According to GGA-PBEsol, a (010)-oriented Co4SiGe3 surface (space group Cm) (slab thickness = 3.6 Å) has a density of electronic states g(E) within roughly 0.2 eV on either side of the Fermi level of 0.878 states/eV per atom.

At the TPSS level, Hf4TaNb3Re4 (space group P2/m) (remark: doubtful: it includes the strain energy of another functional's geometry) shows an E_form of -0.27 eV/atom.